First-principles data

When a Zn atom (bonded to 4 O; 3.31 Å from the defect) at an O vacancy holding one H (charge -1; as H on metal; the missing O was bonded to 1 In, 1 Ga and 2 Zn; nearest metals Zn at 1.6 Å, Zn at 1.9 Å, Ga at 2.2 Å, In at 2.6 Å and Ga at 3.0 Å) in a-InGaZnO$_4$ obtained at a quenching rate of 3 K ps⁻¹ is calculated with DFT (r2SCAN) (remark: not checked against measurements; a learned potential made the glass; metals trap two of the electrons, and in HSE06 such forms are almost never as stable as charge +1; without the cell's charged background, about 0.2 eV higher per unit of positive charge; with the core hole its sign may differ), the initial-state Zn 1s binding energy relative to the average for zinc in the defect-free film is 0.34 eV and the Zn 1s BE shift (initial state only, same atom, defective minus pristine) is 0.15 eV.